DFT results

A Cl atom (in Cl3Ti; bonded to Ti, and to Ge of the surface) of the adsorbed product of the step TiCl4 → TiCl3* + Cl* on bare Ge(100), with buckled dimers (p(2×2)) (coverage 0.78 per nm²) was studied in r2SCAN ΔSCF on r2SCAN+rVV10 geometries (remark: its lab check passed, but had no case like this; the product may have lower forms), where its Cl 2p3/2 binding energy (referenced to the vacuum level of the adsorbate-free surface, calibrated to one measured line) equals 204.03 eV.
Within HSE06 ΔSCF on r2SCAN+rVV10 geometries, a Cl atom (bonded to Si; one of 2 alike) of intact adsorbed SiHCl3 on a-Al2O3 (7.2 F/nm²) (at a coverage of 0.90/nm²) (remark: its lab check passed, but had no case like this; one small patch, and a learned potential made the glass; the surface is metastable, as it has a lower form; at best metastable, as a reacted form is lower) is found to have a Cl 2p3/2 binding energy (referenced to the vacuum level of the adsorbate-free surface, calibrated to one measured line) of 206.56 eV.
Within PBEsol ΔSCF on r2SCAN+rVV10 geometries, a Cl atom (bonded to Si, and to W of the surface; one of 3 alike) of intact adsorbed SiCl4 on pristine W(110) (at a coverage of 0.88/nm²) (remark: its lab check passed, but had no case like this; at best metastable, as a reacted form is lower) is found to have a Cl 2p3/2 core-level binding energy relative to EF (calibrated against one experimental peak) of 200.61 eV.
Within r2SCAN ΔSCF on r2SCAN+rVV10 geometries, a surface Cl atom (bonded to Hf of the adsorbate; 2.5 Å above the adsorbate-free surface's top heavy atom) beside reacted Hf(MeCp)2Me(OMe) (split into C13H17ClHfO (with Cl from the slab, with no bond to the surface) and CH3 (on Si)) on Cl–Si(100)(2×1) with one Si–Cl bond per dimer atom (at a coverage of 0.42/nm²) (remark: its lab check passed, but had no case like this; other products may be lower) is found to have a Cl 2p3/2 binding energy (referenced to the vacuum level of the adsorbate-free surface, calibrated to one measured line) of 203.15 eV.
A Cl atom (in Cl3Si; bonded to Si; Cl-Si 2.02 Å) of the adsorbed product of the step Si2Cl6 → SiCl3* + SiCl3* (SiCl3 = trichlorosilyl) on (0001) face of ruthenium with 25% of its hcp hollows filled by oxygen in a 2×2 superstructure (at a coverage of 0.99/nm²) was studied in r2SCAN ΔSCF on r2SCAN+rVV10 geometries (remark: its lab check passed, but had no case like this; the product may have lower forms), where its Cl 2p3/2 core-level binding energy relative to EF (calibrated against one experimental peak) equals 200.20 eV.
Within RPBE ΔSCF on r2SCAN+rVV10 geometries, a Cl atom (bonded to In, and to Ir of the surface; one of 2 alike) of intact adsorbed InCl3 on Ir(111), with a quarter layer of O in fcc hollows (2×2) (coverage 0.98 per nm²) (remark: its lab check passed, but had no case like this; partly dissociated, with a bond stretched by over 18%) is found to have a Cl 2p3/2 core-level binding energy relative to EF (calibrated against one experimental peak) of 197.55 eV.
Within HSE06 ΔSCF on r2SCAN+rVV10 geometries, a Cl atom (in BCl2; bonded to B) of reacted BCl3 (split into BCl2 (on Ga and O) and Cl (on Ga)) on beta-Ga2O3 (010) (clean surface) (at a coverage of 0.73/nm²) (remark: its lab check passed, but had no case like this; the surface is metastable, as it has a lower form; other products may be lower) is found to have a Cl 2p3/2 binding energy (referenced to the vacuum level of the adsorbate-free surface, calibrated to one measured line) of 205.29 eV.
A Cl atom (bonded to Hf, and to 2 Mo of the surface) of intact adsorbed HfCp2Cl2 on p(2×1)-O/Mo(110) (0.5 ML, threefold hollow) (at a coverage of 0.89/nm²) was studied in RPBE ΔSCF on r2SCAN+rVV10 geometries (remark: its lab check passed, but had no case like this), where its Cl 2p3/2 core-level binding energy relative to EF (calibrated against one experimental peak) equals 198.97 eV.
A Cl atom (bonded to Cl, and to Si of the surface) of intact adsorbed Cl2 on bare β-Si3N4(0001) (coverage 0.67 per nm²) was studied in r2SCAN ΔSCF on r2SCAN+rVV10 geometries (remark: its lab check passed, but had no case like this; the surface is metastable, as it has a lower form; at best metastable, as a reacted form is lower; less sure, as electrons probably drifted into a level that the hole pulls down), where its Cl 2p3/2 binding energy (referenced to the vacuum level of the adsorbate-free surface, calibrated to one measured line) equals 206.65 eV.
A Cl atom (bonded to Cu of the surface) of reacted SiMe3Cl (split into C3H9Si (on Cu and O) and Cl (on Cu)) on Cu2O(111) (clean surface) (at a coverage of 0.81/nm²) was studied in HSE06 ΔSCF on r2SCAN+rVV10 geometries (remark: its lab check passed, but had no case like this; another termination may be more stable; the surface is metastable, as it has a lower form; includes a rearrangement of the slab; other products may be lower), where its Cl 2p3/2 binding energy (referenced to the vacuum level of the adsorbate-free surface, calibrated to one measured line) equals 203.05 eV.
A Cl atom (in a molecule with no bond to the surface; bonded to W; one of 6 alike) of intact adsorbed WCl6 on amorphous SiO2 with 4.1 OH per nm² (coverage 0.69 per nm²) was studied in HSE06 ΔSCF on r2SCAN+rVV10 geometries (remark: its lab check passed, but had no case like this; one small patch, and a learned potential made the glass; the surface is metastable, as it has a lower form; less sure, as electrons probably drifted into a level that the hole pulls down), where its Cl 2p3/2 binding energy (referenced to the vacuum level of the adsorbate-free surface, calibrated to one measured line) equals 205.34 eV.
A Cl atom (bonded to Al, and to Hf of the surface; accepting an H bond from O) of intact adsorbed AlMeCl2 on surface-hydroxylated m-HfO2(-111) (2.3 OH_t and 2.3 OH_br per nm²) (at a coverage of 0.76/nm²) was studied in r2SCAN ΔSCF on r2SCAN+rVV10 geometries (remark: its lab check passed, but had no case like this; a bond of the surface opens), where its Cl 2p3/2 binding energy (referenced to the vacuum level of the adsorbate-free surface, calibrated to one measured line) equals 204.18 eV.